First-principles data

GGA-PBEsol predicts that wurtzite GaN with Sr on 4.17% of the cation sites and Ge on 4.17% of the cation sites (stress-free, one quasi-random Ga44Sr2Ge2N48 cell, single domain) (remark: not checked against measurements) has a piezoelectric constant e33 of 0.73 C/m², a piezoelectric constant e31 of -0.39 C/m², a piezoelectric constant e15 of -0.31 C/m² and a piezoelectric constant e31,f of a clamped film of -0.60 C/m².